Computed values

KNaTe [Pnma], (001) surface plane, 18.7 Å thick
functional: PBE
mean NN distance: 3.232 Å
separation of the film's two opposite outermost atomic planes: 17.39 Å
minimum atomic pair distance r_min: 3.016 Å

fcc Ni, (001) surface plane, 7.0 Å thick
functional: PBE
mean NN distance: 2.444 Å
separation of the film's two opposite outermost atomic planes: 5.181 Å
minimum atomic pair distance r_min: 2.444 Å

Cu2Sb2Se5 [P-3m1], sheet, 1 monolayer
functional: PBE+D3(BJ)
mean NN distance: 2.660 Å
z_max − z_min of the atomic positions: 12.52 Å
a: 3.826 Å

MnP-type NiSi [Pnma], (110) surface plane, 7.0 Å thick
functional: PBEsol
mean NN distance: 2.205 Å
separation of the film's two opposite outermost atomic planes: 6.071 Å
minimum atomic pair distance r_min: 2.143 Å